Computed values

| Compound | Space group | Method | Result |
|---|---|---|---|
| HfAg3NaS4 | P-43m | AM05 | calculated minimum vertical band gap 1.807 eV |
| Ag2GeTe2O | Cmc21 | HSE06 | calculated minimum vertical band gap 0.879 eV; hole eff. mass (directional harmonic avg.) 0.537 m_e |
| NaAuS | Cmcm | HSE06 | calculated minimum vertical band gap 3.168 eV |
| ordered Mg0.5Hg0.5Se0.25Te0.75 | P-4m2 | HSE06 | calculated minimum vertical band gap 1.253 eV |